| Compound | Space group | Case | Theory | Electronic DOS in a window of about ±0.2 eV centered on the Fermi energy [states/eV per atom] |
|---|---|---|---|---|
| Ti₃CN₂ | I4/mmm, no. 139 | (001) slab, t_film = 6.4 Å | DFT (PBEsol) | 0.330 |